PET-OMAD-S (machine-learned potential) gives Zn4Te3S [P-43m] (-1.6% biaxial strain in the (001) plane) a ΔE vs. the undeformed cell of 2.846 meV per atom and an avg. in-plane stress (+ = tension) of -1.140 GPa.

PET-OMAD-S (machine-learned potential) predicts that Ta5N6 [P63/mcm] (-0.5% uniaxial strain along [11-20]) has a ΔE vs. the undeformed cell of 0.345 meV per atom and a uniaxial normal stress (compression negative) of -2.027 GPa.

GFN1-xTB (tight binding) gives Cu6Pt [#166] ((0001) in-plane biaxial strain of -3%, no out-of-plane cell relaxation) a ΔE vs. the undeformed cell of 18.03 meV per atom and an avg. in-plane stress (+ = tension) of -7.316 GPa.

PET-MAD-S 1.6 (machine-learned potential) gives CdHgSTe [Pmm2] (-1% biaxial strain in the (001) plane) a ΔE vs. the undeformed cell of 0.802 meV per atom and an avg. in-plane stress (+ = tension) of -0.429 GPa.

DFT (PBEsol) predicts that Cd3F2Br2Cl2 [Fmmm] (-1% uniaxial strain along [010]) has a ΔE vs. the undeformed cell of 0.362 meV per atom and a uniaxial normal stress (compression negative) of -0.428 GPa.

PET-OMAD-S (machine-learned potential) gives In3PSb2 [I4/mmm] (+1.6% uniaxial strain along [001]) a ΔE vs. the undeformed cell of 1.598 meV per atom and a uniaxial normal stress (compression negative) of 1.170 GPa.

GFN1-xTB (tight binding) gives InGa4As5 [Imm2] (+2% biaxial strain in the (001) plane) a ΔE vs. the undeformed cell of 4.600 meV per atom and an avg. in-plane stress (+ = tension) of 1.490 GPa.

DFT (PBEsol) gives Al4Ni15Ti [#123] ((110)-plane biaxial strain: -0.75%) a ΔE vs. the undeformed cell of 1.582 meV per atom and an avg. in-plane stress (+ = tension) of -3.014 GPa.

MACE-MPA-0 (machine-learned potential) predicts that Zr2PbBaO6 [#25] (+3% [001] uniaxial strain) has a ΔE vs. the undeformed cell of 4.822 meV per atom and a uniaxial normal stress (compression negative) of 2.881 GPa.

PET-MAD-S 1.6 (machine-learned potential) gives a nanosheet of ZnSnSSe (in-plane uniaxial ε = +1%, ⊥ shortest lattice translation) (remark: doubtful: it relaxed to a cell whose proportions differ from the given one's by over 8%) a ΔE vs. the undeformed cell of 0.111 meV per atom and a uniaxial stress as force per unit width (positive for tension) of 0.064 N/m.

MACE-MPA-0 (machine-learned potential) gives TiVFe2 [P4/mmm] (+3.6% uniaxial strain along [001]) a ΔE vs. the undeformed cell of 9.315 meV per atom and a uniaxial normal stress (compression negative) of 6.559 GPa.

PET-MAD-S 1.6 (machine-learned potential) predicts that AlScN2 [#123] ((001)-plane biaxial strain: +2%) has a ΔE vs. the undeformed cell of 10.52 meV per atom and an avg. in-plane stress (+ = tension) of 8.032 GPa.

r2SCAN meta-GGA predicts that Ag3CuNi2Sn2 [Pm] (+2% uniaxial strain along [001]) has a ΔE vs. the undeformed cell of 1.690 meV per atom and a uniaxial normal stress (compression negative) of 1.706 GPa.

CHGNet 0.3.0 (machine-learned potential) predicts that MnBaGe [#129] ((001) in-plane biaxial strain of -2.4%, no out-of-plane cell relaxation) has a ΔE vs. the undeformed cell of 5.404 meV per atom and an avg. in-plane stress (+ = tension) of -0.991 GPa.

PET-OMat-S (machine-learned potential) gives CoPtFeMn [#99] ((100) in-plane biaxial strain of +2.4%, no out-of-plane cell relaxation) a ΔE vs. the undeformed cell of 17.39 meV per atom and an avg. in-plane stress (+ = tension) of 8.682 GPa.

PET-OMat-S (machine-learned potential) predicts that Al2InSc2N5 [#71] (-1.5% [100] uniaxial strain) has a ΔE vs. the undeformed cell of 2.957 meV per atom and a uniaxial normal stress (compression negative) of -6.091 GPa.

PET-OMAD-S (machine-learned potential) gives CdMg3S2Se2 [Cmm2] (+1.5% biaxial strain in the (001) plane) a ΔE vs. the undeformed cell of 1.419 meV per atom and an avg. in-plane stress (+ = tension) of 0.596 GPa.

MEAM (force field) predicts that MnFe [P4/mmm] (-4.5% biaxial strain in the (100) plane, other dimensions held) has a ΔE vs. the undeformed cell of 61.24 meV per atom and an avg. in-plane stress (+ = tension) of -20.25 GPa.

DFT (PBE) predicts that Al2InPAs2 [#44] ((010)-plane biaxial strain: -2.4%) has a ΔE vs. the undeformed cell of 12.10 meV per atom and an avg. in-plane stress (+ = tension) of -3.351 GPa.

PET-OMat-S (machine-learned potential) gives CaCO3 [#62] ((010) in-plane biaxial strain of +2%, no out-of-plane cell relaxation) a ΔE vs. the undeformed cell of 4.222 meV per atom and an avg. in-plane stress (+ = tension) of 2.483 GPa.

r2SCAN meta-GGA predicts that Cd2AgCCl [#123] (+0.75% [100]/[001] shear strain) has a ΔE vs. the undeformed cell of 0.064 meV per atom and a shear stress of 0.141 GPa.

MACE-MPA-0 (machine-learned potential) gives B6N5P [Cm] (-2% biaxial strain in the (010) plane) a ΔE vs. the undeformed cell of 11.68 meV per atom and an avg. in-plane stress (+ = tension) of -13.71 GPa.

rev-vdW-DF2 predicts that Mo3WTe8 [#44] (+1.2% [001] uniaxial strain) has a ΔE vs. the undeformed cell of 1.261 meV per atom and a uniaxial normal stress (compression negative) of 1.386 GPa.

DFT (PBEsol) predicts that In2Cu3Ag [#38] ((001)-plane biaxial strain: -1.2%) (remark: doubtful) has a ΔE vs. the undeformed cell of 1.693 meV per atom.